{"compound": "Si dangling bond (backed by three Si) with added H near the interface of SiO2 on Si(001) (model 3)", "system": "0.9 Å deep in Si, measured from interface 2", "method": "HSE06", "remark": "one site in one model; a lower structure may be missing; this method missed its lab check", "passivation reaction energy ΔEr (products minus reactants, H2 molecules as the atom reservoir, EF at mid-gap of Si) [eV]": -1.10}
{"compound": "Ga vacancy with added 2 H near the interface of amorphous SiO2 on amorphous InGaZnO4 (model 2)", "system": "depth in a-InGaZnO4 = 2.4 Å, relative to interface 1", "method": "HSE06", "remark": "one site in one model; includes a wider rearrangement of the stack; the defect moves or rebonds away from this site; not checked against measurements", "passivation reaction energy referenced to H2 molecules, with the Fermi level at mid-gap of amorphous InGaZnO4 (negative = exothermic) [eV]": -3.49}